Simulation summary

Co2PtTe6(11-20) surface [P-31m, trigonal], film thickness 10.0 Å by r2SCAN meta-GGA → mean distance to the nearest neighbour 2.506 Å, distance between the film's outermost nuclei 8.601 Å, shortest distance between two atoms 2.433 Å
Ir3ZnGa2(110) surface [P4/mmm, tetragonal], film thickness 8.5 Å by r2SCAN meta-GGA → mean distance to the nearest neighbour 2.551 Å, distance between the film's outermost nuclei 6.741 Å, shortest distance between two atoms 2.500 Å
Sr2Ir(110) surface [Fm-3m, cubic], film thickness 10.1 Å by r2SCAN meta-GGA → mean distance to the nearest neighbour 3.019 Å, distance between the film's outermost nuclei 7.764 Å, shortest distance between two atoms 2.953 Å
ordered GaAs0.5Sb0.5(110) surface [I-42d, tetragonal], film thickness 6.3 Å by HSE06 hybrid DFT → mean distance to the nearest neighbour 2.497 Å, distance between the film's outermost nuclei 4.842 Å, shortest distance between two atoms 2.422 Å
ZrCoSi3 [Cmmm], (100) surface, 3.8 Å film by r2SCAN meta-GGA → mean distance to the nearest neighbour 2.433 Å, distance between the film's outermost nuclei 3.134 Å, shortest distance between two atoms 2.331 Å
Al5Si(10-10) surface [P-62m, hexagonal], film thickness 12.7 Å by r2SCAN meta-GGA → mean distance to the nearest neighbour 2.740 Å, distance between the film's outermost nuclei 11.15 Å, shortest distance between two atoms 2.706 Å
Ni5As(110) surface [C2/m, monoclinic], film thickness 4.1 Å by r2SCAN meta-GGA → mean distance to the nearest neighbour 2.344 Å, distance between the film's outermost nuclei 2.498 Å, shortest distance between two atoms 2.317 Å
La3Co3Sb [P63/m], (0001) surface, 10.6 Å film by DFT (PBEsol) → mean distance to the nearest neighbour 2.485 Å, distance between the film's outermost nuclei 8.511 Å, shortest distance between two atoms 2.156 Å
Ca2Ni(010) surface [Pnma, orthorhombic], film thickness 7.9 Å by r2SCAN meta-GGA → mean distance to the nearest neighbour 2.631 Å, distance between the film's outermost nuclei 5.993 Å, shortest distance between two atoms 2.244 Å
TaNb7 [I4/mmm], (100) surface, 11.6 Å film by r2SCAN meta-GGA → mean distance to the nearest neighbour 2.784 Å, distance between the film's outermost nuclei 9.176 Å, shortest distance between two atoms 2.749 Å
Sr2SbBr [R-3m], (11-20) surface, 7.1 Å film by HSE06 hybrid DFT → mean distance to the nearest neighbour 3.195 Å, distance between the film's outermost nuclei 5.125 Å, shortest distance between two atoms 3.175 Å
RbLiWO4(100) surface [I-4, tetragonal], film thickness 5.8 Å by HSE06 hybrid DFT → mean distance to the nearest neighbour 1.905 Å, distance between the film's outermost nuclei 4.104 Å, shortest distance between two atoms 1.743 Å
Li2AuSn2(001) surface [I41/amd, tetragonal], film thickness 4.9 Å by r2SCAN meta-GGA → mean distance to the nearest neighbour 2.716 Å, distance between the film's outermost nuclei 3.220 Å, shortest distance between two atoms 2.660 Å
Ge2STe [P21/m], (100) surface, 17.3 Å film by HSE06 hybrid DFT → mean distance to the nearest neighbour 2.549 Å, distance between the film's outermost nuclei 15.23 Å, shortest distance between two atoms 2.348 Å
AlB2-type zirconium boride(10-11) surface, film thickness 10.8 Å by r2SCAN meta-GGA → mean distance to the nearest neighbour 2.026 Å, distance between the film's outermost nuclei 9.124 Å, shortest distance between two atoms 1.776 Å
PdAuIn2, (110) surface slab, thickness of about 12 Å, with substitution of the outermost In by Ag by DFT (PBEsol) → mean distance to the nearest neighbour 2.719 Å, height between the outermost atoms 9.413 Å, distance from a replaced site to the nearest atom of the rest of the film 2.776 Å
AuAg(11-20) surface [P-6m2, hexagonal], film thickness 5.7 Å by r2SCAN meta-GGA → mean distance to the nearest neighbour 2.749 Å, distance between the film's outermost nuclei 4.210 Å, shortest distance between two atoms 2.688 Å
Ag5Cu2(101) surface [I4/mmm, tetragonal], film thickness 11.3 Å by r2SCAN meta-GGA → mean distance to the nearest neighbour 2.663 Å, distance between the film's outermost nuclei 10.92 Å, shortest distance between two atoms 2.403 Å
double perovskite La2CoPtO6(010) surface, film thickness 8.7 Å by DFT (PBEsol) → mean distance to the nearest neighbour 2.026 Å, distance between the film's outermost nuclei 7.835 Å, shortest distance between two atoms 1.759 Å
Zr3S5Te [P31m, trigonal], two-dimensional crystal, 3-layer stack by HSE06+D3 → mean distance to the nearest neighbour 2.591 Å, height between the outermost atoms 16.05 Å, mean spacing of the layers 6.369 Å
ordered In0.4Al0.6P(11-20) surface [R3m, rhombohedral], film thickness 4.0 Å by r2SCAN meta-GGA → mean distance to the nearest neighbour 2.346 Å, distance between the film's outermost nuclei 2.734 Å, shortest distance between two atoms 2.277 Å
LaRh2Si2N [I4/mmm], (100) surface, 8.0 Å film by r2SCAN meta-GGA → mean distance to the nearest neighbour 2.070 Å, distance between the film's outermost nuclei 6.242 Å, shortest distance between two atoms 1.754 Å
Ti5In, (010) surface slab, thickness of about 12 Å, with substitution of the outermost Ti by Nb by DFT (PBEsol) → mean distance to the nearest neighbour 2.825 Å, height between the outermost atoms 10.43 Å, distance from a replaced site to the nearest atom of the rest of the film 2.800 Å
IrSiTe [P21/c], (001) surface, 8.7 Å film by r2SCAN meta-GGA → mean distance to the nearest neighbour 2.404 Å, distance between the film's outermost nuclei 7.299 Å, shortest distance between two atoms 2.273 Å